Task: estimate the r²SCAN result for ScTiNi4Al2 (P4/mmm).
Answer: lowest zone-centre optic mode frequency (negative when imaginary) 119.5 cm⁻¹

Q: What does MACE-MPA-0 (machine-learned potential) give for the potassium lithium bismuth antimonide K2Li4BiSb (Pmm2, orthorhombic) (-0.75% axial strain in the [001] direction)?
A: The lowest zone-centre optic mode frequency (negative when imaginary) is 59.77 cm⁻¹.

Q: What does GGA-PBEsol give for TaNbMo2 (Pm)?
A: The lowest zone-centre optic mode frequency (negative when imaginary) is 153.5 cm⁻¹, the electron-phonon coupling constant λ is 0.292 and the electron MFP at 300 K is 13.62 nm.

Q: What does BEEF-vdW give for SiC (Cmmm)?
A: The lowest zone-centre optic mode frequency (negative when imaginary) is 257.5 cm⁻¹.

Q: What does GGA-PBEsol give for MgTiRhIn intermetallic (F-43m, cubic) (lattice fixed to that of MgTiRhAl)?
A: The lowest zone-centre optic mode frequency (negative when imaginary) is 194.9 cm⁻¹.

Task: estimate the r²SCAN result for Cs2SrMg2S4 (C2/m) (+0.8% biaxial strain in the (001) plane).
Answer: lowest zone-centre optic mode frequency (negative when imaginary) 38.14 cm⁻¹

Q: What does GGA-PBEsol give for Ba2As (I4/mmm) (+3% biaxial strain in the (100) plane, other dimensions held)?
A: The lowest zone-centre optic mode frequency (negative when imaginary) is -31.35 cm⁻¹.

Q: What does r²SCAN give for Pb2SeTe (P4/nmm, tetragonal) ((001) biaxial strain, ε = +1.6%)?
A: The lowest zone-centre optic mode frequency (negative when imaginary) is -57.69 cm⁻¹.